Computed values

Calculations on GeC (space group Pmma) with GFN1-xTB (tight binding) yield an average volume per atom of 13.0 Å³/atom.
Calculations on the Ir-Cu-Al compound IrCu2Al3 (space group Fmm2, no. 42) (at 1.5 GPa) with DFT (r2SCAN) yield a unit cell dimension a of 4.597 angstrom, a b lattice parameter of 8.276 angstrom, a c of 8.556 angstrom, a density of 8.167 g/cc, an avg. NN distance r_NN of 2.410 angstrom and a shortest Cu nearest-neighbour distance of 2.299 angstrom.